formula & symmetry & system & theory & Γ_4ph/Γ_total of heat-carrying phonons (r2SCAN, 300 K) [%] & phonon MFP at 50% of cumulative κL at 300 K from the Boltzmann transport equation with r2SCAN [nm] \\
\hline
Cu2FeInSe4 & P-4m2 & temperature: 300 & DFT (r2SCAN) & 18 & 183.1 \\
InN (indium nitride) & Pbam & temperature: 300 & DFT (r2SCAN) & 7 & 240.8 \\